formula; space group; case; experimental value; functional; remark; result
Mn2FeC6N6; P-31m, #162; neutral Mn vacancy defect (v_Mn), 30-atom cell; -; DD-r²SCANH; doubtful; calculated maximum bandgap in the neighbourhood of the Fermi energy 2.707 eV
Cd5HgS2Te4; P3m1, #156; As at the Te position (As_Te) (site 4 of 4), 1 in 12; -; HSE06; -; "calculated maximum bandgap in the neighbourhood of the Fermi energy 0.701 eV; calculated energy gap between occupied and unoccupied states 0.000 eV"
barium titanate (BaTiO3); Amm2, #38; -; BaTiO3 (tetragonal, P4mm): band gap 3.3 eV; PBEsol; -; "calculated maximum bandgap in the neighbourhood of the Fermi energy 2.147 eV; calculated energy gap between occupied and unoccupied states 2.147 eV"
InAlSe3; Cc, #9; Ti at the In position (Ti_In), 1 in 6; -; HSE06+D3(BJ); doubtful; calculated maximum bandgap in the neighbourhood of the Fermi energy 1.988 eV